Calculated properties

an optimally tuned hybrid (PBE-based) run on AlGaAg2S4 (No. 82) finished: tuned short-range exact-exchange admixture = 30.3 %, spread of the Wannier function used for tuning = 2.15 Å²